1. Y2Ni3TlGe4 (P-4m2, tetragonal): HSE12 volume 17 Å³/atom
2. (11-20) Sc2SbTe surface (R3m, rhombohedral), d_slab = 8.1 Å: DFT (LDA) density of states within about 0.2 eV of the Fermi level 0.740 states/eV per atom
3. (001) CrB-type strontium monogermanide surface (Cmcm, orthorhombic), d_slab = 14.5 Å: DFT (r2SCAN) mean distance to the nearest neighbour 2.917 Å, distance between the film's outermost nuclei 13.07 Å, shortest distance between two atoms 2.521 Å
4. MoCu5 (R-3c, rhombohedral): DFT (r2SCAN) lattice constant a 4.472 Å, lattice constant c 25.58 Å
5. Sr2Ir2GaGe (P4mm), Zn substituting for Ge, 1 in 4: DFT (PBEsol) substitution energy 1.2 eV
6. ZnMoF6 (C2/m), sheet, 1 layer: rVV10 electron affinity 6.1 eV
7. (010) Hf4Zr2CN5 surface (C2/m, monoclinic), d_slab = 9.6 Å: hybrid DFT (HSE06) work function 2.8 eV
8. (101) HfZr4Zn surface (P4/mmm, tetragonal), d_slab = 12.2 Å: DFT (r2SCAN) surface energy 1.8 J/m2